According to HSE06+D3, orthorhombic C$_{2}$HCl$_{5}$ (space group Pnma) (at 2 GPa) has an atomic volume of 19 Å³ per atom. According to rVV10, monoclinic C$_{28}$H$_{16}$N$_{2}$ (space group C2/c) (+1.2% shear strain between [010] and [001]) has a calculated band gap E$_{g}$ of 1.4 eV.